{"compound": "CuZr₂Ge₄", "space_group": "Cmcm, orthorhombic", "system": "(010) surface plane", "method": "r2SCAN", "remark": "on (010), O next to Zr, H to Ge and Zr", "r2SCAN activation energy for dissociation of adsorbed H₂O [eV]": 1.17, "dissociative adsorption barrier of gas-phase H₂O (r2SCAN) [eV]": 0.69, "r2SCAN dissociative adsorption energy of H₂O (adjacent fragments) [eV]": -0.02, "DFT-r2SCAN transition-state energy for bond cleavage in H₂O [eV]": 0.694}
{"compound": "Ga₃PdLa₂", "space_group": "Cm, monoclinic", "system": "(201̄) surface plane", "method": "r2SCAN", "remark": "on the first side of (20−1), next to Ga, La and Pd", "r2SCAN activation energy for dissociation of adsorbed N₂ [eV]": 1.14, "dissociative adsorption barrier of gas-phase N₂ (r2SCAN) [eV]": 0.52, "r2SCAN dissociative adsorption energy of N₂ (adjacent fragments) [eV]": -1.10, "DFT-r2SCAN transition-state energy for bond cleavage in N₂ [eV]": 0.522}